RbKUF6 (space group P-31c) / r2SCAN+U / average QTAIM charge of Rb 0.93 e / average QTAIM charge of K 0.91 e / average QTAIM charge of U 2.82 e / average QTAIM charge of F -0.78 e
TiNbGe2Sb2 (space group P4mm) / r²SCAN / average QTAIM charge of Ti 1.29 e / average QTAIM charge of Nb 0.99 e / average QTAIM charge of Ge -0.51 e / average QTAIM charge of Sb -0.63 e